Task: estimate the r²SCAN+rVV10 result for a single Ga adatom on monolayer MoS2 (remark: the program warned about an electronic state).
Answer: adatom–S bond length (shortest) at the lowest-barrier diffusion transition state 2.75 Å, zTS − z_top(clean) for the lowest-barrier hop 2.10 Å, atoms-in-molecules (AIM) charge at the saddle point of the minimum-barrier hop 0.59 e and Hirshfeld spin moment (absolute value) of the diffusing adatom at the top of the lowest hopping barrier 0.20 Bohr magnetons

Task: estimate the r²SCAN+rVV10 result for an individual osmium adatom on the surface of monolayer 1T-ZrS2.
Answer: adatom–S bond length (shortest) at the lowest-barrier diffusion transition state 2.26 Å, zTS − z_top(clean) for the lowest-barrier hop 0.10 Å, atoms-in-molecules (AIM) charge at the saddle point of the minimum-barrier hop 0.03 e and Hirshfeld spin moment (absolute value) of the diffusing adatom at the top of the lowest hopping barrier 0.00 Bohr magnetons